DFT results

Task: estimate the DFT (r2SCAN) result for Li₂SbCO₇P (P2₁/m).
Answer: mh* along b 0.66 m_0 and m*h,a 1.4 m_0

Q: What does r²SCAN+U+rVV10 give for Co₂PbCsBr₈ (R3̄)?
A: The enthalpy of formation is -0.89 eV per atom.

Q: What does DFT (r2SCAN) give for KTl2PdF6 (P21/c)?
A: The occupation n_3p per K atom is 6.0, the normalized first moment of the occupied K 3p projected density of states about the VBM is -11.67 eV, the occupation n_6s per Tl atom is 1.9, the normalized first moment of the occupied Tl 6s projected density of states about the VBM is -2.90 eV, the occupation n_6p per Tl atom is 0.4 and the normalized first moment of the occupied Tl 6p projected density of states about the VBM is -3.40 eV.

Q: What does DFT (r2SCAN) give for Ti₅Si₂Te (I4/mcm)?
A: The occupation n_5p per Te atom is 4.3 and the centre of gravity of the occupied Te 5p states with respect to the Fermi energy is -5.05 eV.

Q: What does DFT (r2SCAN) give for Fe₃MnHf₄ (P4/mmm)?
A: The shear modulus of elasticity is 73.5 GPa, the E is 184 GPa, the Poisson ratio (ν) is 0.25, the crystallographic density Dx is 12.3 g/cm³, the bulk modulus is 124 GPa and the universal elastic anisotropy index is 0.11.

Task: estimate the DFT (r2SCAN) result for Cs2PoO3 (P-3).
Answer: non-SOC r2SCAN band gap 3.69 eV

Q: What does DFT (r2SCAN) give for ZrHfAs₂ (P6̄m2)?
A: The average volume per atom is 20.1 Å³/atom.

Q: What does r²SCAN+rVV10 give for CeLi₅Te₄ (Immm)?
A: The magnetization M is 0.00 μ_B/atom.

Task: estimate the DFT (r2SCAN) result for PdTi₆Ge (Pm3̄).
Answer: absorption cross section per particle volume (C_abs/V) for a small sphere immersed in water, 400 to 700 nm 18 μm²/μm³ and absorption cross section per particle volume (C_abs/V) for a small sphere immersed in water, 700 to 1350 nm 2.9 μm²/μm³

Q: What does DFT (r2SCAN) give for PtCaRa₂O₆ (Fm3̄m)?
A: The magnetization M is 0.20 μ_B/atom.

Task: estimate the DFT (r2SCAN) result for Y3ZnGa12 (P4/mmm).
Answer: real part of the relative permittivity at 633 nm -25 and imaginary part of the dielectric function at 633 nm 36

Q: What does DFT (r2SCAN) give for Au₅LaS₄ (P1̄)?
A: The hole mass 19° off the a-axis is 0.49 m_0, the hole effective mass along a direction 11° from [11̄0] is 0.91 m_0 and the mh at 4° to the (001) plane normal is 6.6 m_0.